Computed values

With DFT-r2SCAN, we obtain for B7NP6 [I-4m2, tetragonal] an electron effective mass m* of 0.34 mₑ.

With SCAN, we obtain for K2AlH5 [P4/mmm] an electron effective mass m* of 0.50 mₑ.